Calculated properties

| formula | space group | method | calculated Eg [eV] |
|---|---|---|---|
| monoclinic Hf2PtSr3O9 | P2_1/c | DFT-r2SCAN | 2.40 |
| monoclinic SnSc2La2GeO | C2/m | DFT-r2SCAN | 0.00 |
| trigonal Tl2TeO3 | P-3 | DFT-HSE06 | 2.74 |
| monoclinic TiInTl3GeO10 | Pm | DFT-HSE06 | 1.87 |